GGA-PBEsol predicts that the (100) surface of Pd2AuGa2 [P4/mbm] (7.1 Å film) has a surface energy of 1.5 J/m².
LDA gives a neutral missing Si atom in Zr3Co4Ge2Si2 [Immm] (33-atom cell) a density of states within about 0.4 eV of the Fermi level of 0.760 states/eV per atom.
PET-OMAD-S (machine-learned potential) predicts that Al incorporated on the Ge sublattice in Hf2Ti2GeSi7 [C2] (1 in 4) has a substitution energy of 0.3 eV.
optB88-vdW gives the Hf-Zr-Zn compound HfZr4Zn [P4/mmm] a calculated band gap of 0.0 eV.
r2SCAN+rVV10 predicts that Fe substituting for Mo in TaMo2 [I4/mmm] (1 in 18) has a density of states within about 0.4 eV of the Fermi level of 0.498 states/eV per atom, a spin polarisation near the Fermi level of 12.30 %, a net spin moment of the cell of 1.382 μB and a largest spin moment on one atom of 2.401 μB.
HSE12s predicts that a neutral Ag-on-Pb antisite in Cs2AgPbCl6 [I4/m] (40-atom cell) has a density of states within about 0.4 eV of the Fermi level of 0.168 states/eV per atom.
r²SCAN gives a neutral missing P atom (site 1 of 6) in In3Al4P6As [Cm] (42-atom cell) a mean outward shift of the defect site's first shell of neighbours of -0.185 Å and a largest shift of a host atom of 0.457 Å.
HISS+SOC predicts that a two-dimensional crystal of BiSF [Pnma] (1 layer) has a calculated smallest direct gap of 2.551 eV and a hole mass (harmonic mean over directions) of 3.639 m_e.